* alpha-Y2Si2O7 (P-1), (01-1) surface, ending in O over YO, from the bulk band edges: HSE06 ionization energy 7.5 eV
* SrY2O4 (Cmcm), (100) surface, ending in SrY2O4 over SrY2O4, from the bulk band edges: r²SCAN ionization energy 5.5 eV
* CaP4O11(001) surface (P21/c), terminated by half a plane of O, with half a plane of O and 2 O beneath, from the bulk band edges: HSE06 ionization energy 9.8 eV
* CH3CoNa3O7P2(110) surface (P21/m), terminated by HO (out of NaHO2), with Co beneath, from the bulk band edges: r²SCAN+rVV10 ionization energy 3.4 eV
* Cu2MgSiTe4 (I-42m), (101) surface, ending in half a plane of Mg over Te, from the bulk band edges: HSE06 ionization energy 5.5 eV
* ZnSnF6 (zinc hexafluorostannate) (R-3), (0001) slab, terminated by half a plane of Zn, with 3 F beneath, from the bulk band edges: HSE06 ionization energy 12.1 eV
* CuScSnSeS2 (Cmcm), (100) surface, ending in CuScSnSeS2 over CuScSnSeS2, from the bulk band edges: r²SCAN ionization energy 5.0 eV
* CuGaSeS (Cc), (11-1) surface, ending in Se over Ga, Se and Ga, from the bulk band edges: r²SCAN ionization energy 5.1 eV
* TbCuS2 (P21/c), (010) surface, ending in Tb over S, from the bulk band edges: r²SCAN (remark: 4f levels left out) ionization energy 3.6 eV
* Sr2Sc2(B2O5)(BO3)2 (P-1), (010) surface, ending in O over SrO, from the bulk band edges: r²SCAN ionization energy 6.5 eV
* TbMoO4F(010) surface (P21/c), O-terminated, with O beneath, from the bulk band edges: HSE06 (remark: 4f levels left out) ionization energy 9.9 eV
* AgSbO(SeO3)2(100) surface (Cmcm), Se-terminated, with O beneath, from the bulk band edges: r²SCAN+rVV10 ionization energy 5.1 eV
* SnVSbO6(110) surface (P42nm), terminated by 3 O, with Sn2V2Sb2O6 beneath, from the bulk band edges: r²SCAN+U ionization energy 6.2 eV
* Ag2VO(P2O7) (P21/c), (011) surface, ending in Ag (out of Ag2O) over half a plane of O, half a plane of O, AgO (out of Ag2O) and O, from the bulk band edges: HSE06 ionization energy 7.1 eV
* CdIn4As4S(11-20) surface (R3m), CdIn4As4S-terminated, with CdIn4As4S beneath, from the bulk band edges: r²SCAN+rVV10 ionization energy 5.1 eV
* Rb3Sb2Br9(10-10) surface (P-3m1), terminated by half a plane of RbBr, with 2 Br beneath, from the bulk band edges: HSE06 ionization energy 5.7 eV